DFT results

HSE06 on r²SCAN geometries run on amorphous Ga-Zn-O with Ga:Zn = 5:1, O atom (bonded to 2 Ga and 1 Zn; 3.56 Å from the defect) at an O vacancy (charge 0; the missing O was bonded to 3 Ga; nearest metals Ga at 1.6 Å, Ga at 1.7 Å, Ga at 2.1 Å, Zn at 2.8 Å and Ga at 3.0 Å) (remark: such values missed their lab check; a learned potential made the glass) finished: oxygen-17 quadrupolar coupling C_Q = 5.95 MHz